Simulation summary

We ran GGA-PBEsol on Ge3Si [R3m] (-2.25% biaxial strain in the (0001) plane, other dimensions held) and found that its strain energy is 14.74 meV per atom and its mean in-plane stress σ∥ (positive = tensile) is -4.879 GPa.

We ran GGA-PBE on FeSbAsS [P4/nmm] and found that its enthalpy of formation is 0.2 eV/atom.

We ran HSE06@PBE on an isolated sheet of MoSSe (-0.8% uniaxial strain in its plane, at right angles to a shortest lattice vector) (remark: doubtful) and found that its E_vac − E_CBM is 3.9 eV.

We ran PET-OMat-S (machine-learned potential) on PdSr₂O₃ [Immm] (+2.4% biaxial strain in the (001) plane) (remark: without LO-TO splitting) and found that its maximum zone-center phonon frequency (no LO-TO splitting) is 530 cm⁻¹.

When ZrP₂S₆ [Fdd2] (+2.4% biaxial strain in the (100) plane) is calculated with LDA, the theoretical band gap is 1.9 eV.

When MoNbS₄ [P-6m2] (-0.75% uniaxial strain along [11-20]) is calculated with rev-vdW-DF2, the N(E) within ~0.2 eV of EF is 0.438 states/eV per atom, the strain energy is 0.553 meV per atom and the axial stress under uniaxial loading (tensile positive) is -1.322 GPa.

We ran PET-OMat-S (machine-learned potential) on Pt₂Ni [Fm-3m] and found that its mean atomic volume is 16 Å3/atom.

We ran r²SCAN on Cr₂AgLi₃F₁₂ [P-3] and found that its magnetic moment per atom is 0.2 Bohr magnetons per atom.

We ran Stillinger-Weber (force field) on a sheet of WMoS4 (remark: without LO-TO splitting) and found that its maximum zone-center phonon frequency (no LO-TO splitting) is 498 cm⁻¹.

We ran GGA-PBEsol on InGa₄N₅ [R-3m] (+1% biaxial strain in the (0001) plane, other dimensions held) and found that its average nearest-neighbor distance ⟨dNN⟩ is 2.154 angstrom, its minimum first-shell distance around N is 2.128 angstrom and its longest center-to-vertex distance in the N coordination polyhedron is 2.281 angstrom.

We ran GGA-PBEsol on Mg₄TeO₇ [F-43m] and found that its electron effective mass m* is 0.29 m_e.

We ran GGA-PBE on HgZn2O3 [C2] and found that its theoretical band gap is 0.0 eV.